- WMoTe4 (No. 6): r2SCAN+rVV10 (remark: doubtful: it includes the strain energy of another functional's geometry) formation enthalpy -0.18 eV/atom
- Pd2SeTe, 2D sheet, lattice fixed to that of Mn2SeTe: DFT (PBEsol) (remark: doubtful) workfunction 5.02 eV
- Au2Ag (No. 194): DFT (LDA) N(E) within ~0.2 eV of E_F 0.255 states/eV per atom
- GeBiSbTe4 (R-3m), -1% uniaxial strain along [1-100]: rVV10 harmonic mean of the directional hole effective masses 0.084 m0, elastic strain energy 0.380 meV per atom, σ (uniaxial, tension positive) -0.442 GPa
- SrPbNb2O6 (P4/mmm): LAK N(E) within ~0.2 eV of E_F 0.321 states/eV per atom
- HfSnS2Te2, 2D sheet, uniaxial ΔL/L_0 = -3% along the in-plane direction orthogonal to a shortest lattice vector: DFT (PBE) (remark: doubtful) workfunction 5.16 eV
- CdZn3STe3 (Pm): Stillinger-Weber (force field) shear modulus (VRH average) 24.88 GPa, VRH-averaged elastic modulus E 65.58 GPa
- Na2Cr2MnO7 (P-421m): PBE+U lattice parameter along the a axis 8.407 angstrom, c lattice constant 5.259 angstrom
- In3P2As (No. 21): GFN1-xTB (tight binding) (remark: without LO-TO splitting) maximum zone-center phonon frequency (no LO-TO splitting) 337 cm⁻¹
- SnSi5Ge6 (No. 8): rev-vdW-DF2 harmonic mean of the directional hole effective masses 0.127 m0
- NaCdP (P63mc): BLYP c44 6.09 GPa, Hill-averaged Poisson ratio 0.271, longitudinal wave speed c_L in a polycrystal 3.639 km s⁻¹, speed of sound (shear waves, polycrystal) 2.040 km s⁻¹, θ_D from elastic constants 223.6 K
- ideal β-cristobalite GeO2, (110) plane strained biaxially by -1%: DFT (PBEsol) average in-plane normal stress (+ tensile, − compressive) -1.682 GPa
- TbCuIn (No. 189), (0001) plane strained biaxially by -1.5%: DFT (PBEsol) lattice parameter along the a axis 7.243 angstrom, c lattice constant 4.004 angstrom, mass density 9.237 g/cm3, mean nearest-neighbour distance 2.803 angstrom, minimum distance from In to its nearest neighbors 2.708 angstrom, longest In bond length in the first coordination shell 3.295 angstrom
- CdHgI4 (No. 115): PET-MAD-S 1.6+D3(BJ) (machine-learned potential) shear modulus (VRH average) 5.53 GPa, VRH-averaged elastic modulus E 14.63 GPa, c11 28.95 GPa, c12 5.41 GPa, c13 10.89 GPa, c33 14.85 GPa
- CaCu5-type LaCu5 (P6/mmm): PET-OMat-S (machine-learned potential) volume 15.9 A^3/atom
- TaW2CN2 (No. 38): DFT (PBE) volume 10.6 A^3/atom